Calculated properties

- MnP-type VAs (#62): DFT-PBEsol DOS near EF (about ±0.2 eV) 0.612 states/eV per atom
- tetragonal NiCuAl₂(110) surface (#123), t_film = 8.2 Å: DFT-r2SCAN DOS near EF (about ±0.2 eV) 0.390 states/eV per atom
- rhombohedral ReSSe (#160), 2D slab, 5-layer: PBE+D3(BJ) DOS near EF (about ±0.2 eV) 0.696 states/eV per atom
- orthorhombic Ca₂GaSb(010) surface (#38), t_film = 6.9 Å: PBE+D4 DOS near EF (about ±0.2 eV) 0.422 states/eV per atom